Simulation summary

Q: What does DFT (r2SCAN) give for CaVMnP2 (No. 119) (remark: doubtful)?
A: The DOS within ~0.2 eV of E_F is 0.365 states/eV per atom, the spin polarization P close to the Fermi level is -68.12 %, the G_Hill is 29.08 GPa, the Young's modulus (Voigt–Reuss–Hill average) is 74.85 GPa, the C11 is 127.5 GPa and the C12 is 44.36 GPa.

Task: estimate the HISS result for Hf2ZrO (No. 9) (biaxially strained by +0.5% in the (001) plane).
Answer: DOS within ~0.2 eV of E_F 0.203 states/eV per atom, strain energy 0.870 meV per atom and mean in-plane stress σ_∥ (positive = tensile) 1.571 GPa

Q: What does DFT (LDA) give for Y2AuPt3 (No. 99) (lattice parameters set to Y2AuAg3 values) (remark: doubtful)?
A: The DOS within ~0.2 eV of E_F is 0.458 states/eV per atom.

Task: estimate the SG4 result for Ag2CuIn4 (No. 12) (under an applied pressure of 1 GPa).
Answer: DOS within ~0.2 eV of E_F 0.357 states/eV per atom

Task: estimate the DFT (PBEsol) result for Sr2LaWO6 (No. 12).
Answer: DOS within ~0.2 eV of E_F 0.422 states/eV per atom

Task: estimate the GFN1-xTB (tight binding) result for 1T-niobium diselenide (strained +1.5% in shear between [0001] and [11-20]).
Answer: DOS within ~0.2 eV of E_F 1.211 states/eV per atom, mean Fermi velocity ⟨v_F⟩ 2.051 10⁵ m/s, strain energy 0.518 meV per atom and shear stress τ 0.622 GPa

Q: What does DFT (LDA) give for MnFe2Al3 (No. 65) (under an applied pressure of 6 GPa)?
A: The DOS within ~0.2 eV of E_F is 1.015 states/eV per atom, the spin polarization P close to the Fermi level is -55.58 % and the largest single-site spin moment (m_max) is 1.931 μ_B.

Q: What does LDA (VWN) give for SnGe3S4 (Pmmm)?
A: The DOS within ~0.2 eV of E_F is 0.025 states/eV per atom.

Task: estimate the MS-B86bl result for NiAuAl4 (No. 156) (lattice parameters set to NiCuAl4 values) (remark: doubtful).
Answer: DOS within ~0.2 eV of E_F 0.308 states/eV per atom

Q: What does DFT (r2SCAN) give for Cd3ZnS3Se (P4/mmm)?
A: The DOS within ~0.2 eV of E_F is 0.148 states/eV per atom.

Q: What does rVV10 give for PbSiSb2 (No. 156)?
A: The DOS within ~0.2 eV of E_F is 0.270 states/eV per atom and the mean Fermi velocity ⟨v_F⟩ is 6.912 10⁵ m/s.

Q: What does HSE12s give for HgSbAs (No. 160)?
A: The DOS within ~0.2 eV of E_F is 0.188 states/eV per atom and the mean Fermi velocity ⟨v_F⟩ is 7.016 10⁵ m/s.